| Crystal | Symmetry | System | Functional | Remark | Result |
|---|---|---|---|---|---|
| hexagonal La2O3 | P-3m1 | substitutional Mn impurity at the La site, total magnetization (μB): 2 for q = +2, 3 for q = +1 | DFT-HSE06 | one charge is never the lowest (negative U); the host also self-traps holes; such energies were too low in their lab check | E_em^vert (h⁺ capture, initial q = +1) 0.11 eV; vertical photoionisation energy for hole release from charge state +2 3.12 eV |
| monoclinic HfO2 | P21/c | interstitial N, net spin 0 μB at charge +1 and 1 μB at charge 0, in a metastable form at charge 0 | DD-r2SCAN | depends on the cell's size; the host also self-traps holes; such values missed their lab check | E_em^vert (h⁺ capture, initial q = 0) 5.00 eV |
| 4H-CSi | - | Ag interstitial defect, net spin moment: 1 μB for charge 0, 0 μB for charge -1, metastable defect configuration for charge -1 | DD-r2SCAN | one charge is never the lowest (negative U); such values missed their lab check | vertical luminescence energy for conduction-band electron capture, initial defect charge 0 0.27 eV; E_opt (vertical), electron photoionization to the conduction band from charge -1 1.26 eV; E_em^vert (h⁺ capture, initial q = -1) 2.25 eV; vertical photoionisation energy for hole release from charge state 0 3.23 eV |
| GaN | - | substitutional Na impurity at the Ga site, total magnetization (μB): 1 for q = -1, 0 for q = -2 | DFT-HSE06 | such energies were too low in their lab check | vertical luminescence energy for conduction-band electron capture, initial defect charge -1 1.34 eV; E_opt (vertical), electron photoionization to the conduction band from charge -2 2.46 eV; E_em^vert (h⁺ capture, initial q = -2) 0.76 eV; vertical photoionisation energy for hole release from charge state -1 1.88 eV |
| β-Si3N4 | P63/m | interstitial N, net spin 1 μB at charge 0 and 0 μB at charge -1, in a metastable form at charge 0 | DFT-r2SCAN | such energies were too low in their lab check | vertical luminescence energy for conduction-band electron capture, initial defect charge 0 2.22 eV; vertical photoionisation energy for hole release from charge state 0 2.77 eV |
| HfO4Si | I41/amd | missing Si atom, total magnetization (μB): 2 for q = -2, 1 for q = -3 | DFT-r2SCAN | one charge is never the lowest (negative U); the spin is unsure; such energies were too low in their lab check | vertical luminescence energy for conduction-band electron capture, initial defect charge -2 2.99 eV; E_opt (vertical), electron photoionization to the conduction band from charge -3 5.12 eV; E_em^vert (h⁺ capture, initial q = -3) 0.87 eV; vertical photoionisation energy for hole release from charge state -2 3.01 eV |
| α-quartz O2Si | P3221 | substitutional Se impurity at the O site, net spin moment: 2 μB for charge +2, 1 μB for charge +1, metastable defect configuration for charge +1 | HISS | the spin is unsure; such values missed their lab check | vertical luminescence energy for conduction-band electron capture, initial defect charge +2 5.59 eV; E_opt (vertical), electron photoionization to the conduction band from charge +1 7.79 eV; E_em^vert (h⁺ capture, initial q = +1) 1.18 eV; vertical photoionisation energy for hole release from charge state +2 3.38 eV |
| alpha-Al2O3 | R-3c | missing Al atom, net spin moment: 2 μB for charge -1, 1 μB for charge -2, metastable defect configuration for charge -1 | DFT-HSE06 | such energies were too low in their lab check | vertical luminescence energy for conduction-band electron capture, initial defect charge -1 5.17 eV; E_opt (vertical), electron photoionization to the conduction band from charge -2 7.56 eV; E_em^vert (h⁺ capture, initial q = -2) 0.56 eV; vertical photoionisation energy for hole release from charge state -1 2.95 eV |
| monoclinic O2Zr | P21/c | substitutional Os impurity at the Zr site, total magnetization (μB): 2 for q = 0, 1 for q = -1 | DFT-HSE06 | such energies were too low in their lab check | vertical luminescence energy for conduction-band electron capture, initial defect charge 0 0.89 eV; E_opt (vertical), electron photoionization to the conduction band from charge -1 2.57 eV |
| HfO4Zr | Pc | substitutional Cu impurity at the Hf site, total magnetization (μB): 2 for q = -1, 1 for q = -2 | DD-r2SCAN | the host also self-traps holes; such values missed their lab check | E_em^vert (h⁺ capture, initial q = -2) 0.84 eV; vertical photoionisation energy for hole release from charge state -1 2.89 eV |
| zinc-blende GeSi | F-43m | Mn interstitial defect, alloy with ordered site occupancy, spin-only moment 4 μ_B at charge state +1, 3 μ_B at charge state 0 | DD-r2SCAN | the spin is unsure; such values missed their lab check | vertical luminescence energy for conduction-band electron capture, initial defect charge +1 0.19 eV; E_opt (vertical), electron photoionization to the conduction band from charge 0 0.38 eV; E_em^vert (h⁺ capture, initial q = 0) 0.72 eV; vertical photoionisation energy for hole release from charge state +1 0.91 eV |
| AlN | - | substitutional Zn impurity at the Al site, total magnetization (μB): 1 for q = 0, 0 for q = -1 | DFT-r2SCAN | such energies were too low in their lab check | vertical luminescence energy for conduction-band electron capture, initial defect charge 0 3.84 eV; E_opt (vertical), electron photoionization to the conduction band from charge -1 4.77 eV; E_em^vert (h⁺ capture, initial q = -1) 0.14 eV; vertical photoionisation energy for hole release from charge state 0 1.07 eV |
| β-Ga2O3 | C2/m | substitutional C impurity at the O site, 3-fold Ga-coordinated O site, mean distance 1.91 Å, total magnetic moment 0 μB for q = +4 and 1 μB for q = +3, metastable configuration for q = +4 | DD-r2SCAN | it has rearranged away from the named sites; one charge is never the lowest (negative U); an unsure charge correction; such values missed their lab check | vertical luminescence energy for conduction-band electron capture, initial defect charge +4 1.09 eV; E_opt (vertical), electron photoionization to the conduction band from charge +3 4.35 eV |
| bixbyite In2O3 | Ia-3 | substitutional Ni impurity at the In site, In sublattice position coordinated by 6 O atoms, mean separation 2.18 Å, total spin magnetization 0 μB (charge state +1), 1 μB (charge state 0) | DFT-r2SCAN | the host also self-traps holes; such energies were too low in their lab check | E_em^vert (h⁺ capture, initial q = 0) 0.10 eV |
| Si | - | substitutional Mg impurity, total magnetization (μB): 1 for q = -1, 0 for q = -2 | DD-r2SCAN | such values missed their lab check | vertical luminescence energy for conduction-band electron capture, initial defect charge -1 0.21 eV; E_opt (vertical), electron photoionization to the conduction band from charge -2 0.49 eV; E_em^vert (h⁺ capture, initial q = -2) 0.66 eV; vertical photoionisation energy for hole release from charge state -1 0.94 eV |